{"compound": "BaSeI", "space_group": "Immm", "system": "lattice parameters set to BaTeI values", "method": "sX-LDA", "calculated band gap [eV]": 2.5}
{"compound": "LuKO2", "space_group": "P63/mmc", "method": "HSE06", "calculated band gap [eV]": 5.4}
{"compound": "Zn2NaKAs2", "space_group": "P-3m1", "method": "PBE0-1/3", "calculated band gap [eV]": 2.5}
{"compound": "CuGe2As3", "space_group": "Cc", "method": "vdW-DF3-opt2", "calculated band gap [eV]": 0.0}
{"compound": "KScTe2", "space_group": "P-3m1", "method": "B1WC", "calculated band gap [eV]": 1.7}
{"compound": "ordered In0.8Ga0.2P", "space_group": "I-4", "system": "ε_[100] = -1.5%, uniaxial", "experimental value": "unstrained In0.8Ga0.2P (alloy, F-43m): band gap 1.54 eV (single crystal, 300 K, direct, absorption)", "method": "N12-SX", "calculated band gap [eV]": 1.8}
{"compound": "LaPtGe2Sn", "space_group": "I4mm", "method": "r2SCAN", "calculated band gap [eV]": 0.0}
{"compound": "CrPtS2", "space_group": "R-3m", "method": "HSE06", "remark": "doubtful: it relaxed to a cell whose proportions differ from the given one's by over 8%", "calculated band gap [eV]": 0.0}
{"compound": "ZnSrAsF", "space_group": "P4/nmm", "method": "HSE06@PBE", "calculated band gap [eV]": 1.5}
{"compound": "yttrium niobate", "space_group": "I41/amd", "system": "+1.5% [100]/[001] shear strain", "experimental value": "unstrained YNbO4 (C2/c): band gap 4.1 eV", "method": "HSE06", "calculated band gap [eV]": 5.6}
{"compound": "VSiSb", "space_group": "P4/nmm", "method": "SCAN", "calculated band gap [eV]": 0.0}
{"compound": "In4GaP2As3", "space_group": "Imm2", "system": "+3% (001) biaxial strain", "method": "HSE06", "calculated band gap [eV]": 0.5}
{"compound": "GaIn2AsSb2", "space_group": "P3m1", "system": "(0001) plane strained biaxially by +1.5%, remaining dimensions unchanged", "method": "HSE06", "calculated band gap [eV]": 0.0}
{"compound": "SnGe3Se8", "space_group": "P-4", "method": "evGW0@r2SCAN", "calculated band gap [eV]": 2.6}
{"compound": "PtCaH2", "space_group": "R-3m", "method": "DSH", "calculated band gap [eV]": 1.6}
{"compound": "Ba3CaSe4", "space_group": "P4/mmm", "method": "HSE06", "calculated band gap [eV]": 2.8}